First-principles data

We ran r2SCAN meta-GGA on a neutral platinum vacancy (VPt) (site 2 of 5) in Pt₅S₄Se₅Te [P3m1] (45-atom cell) and found that its D(E) averaged from about 0.4 eV below to about 0.4 eV above E_F is 0.283 states/eV per atom.
We ran r2SCAN meta-GGA on a neutral Cu vacancy in SrRuCuO5 [C2/c] (32-atom cell, from the pure elements) and found that its energy of formation is 2.25 eV.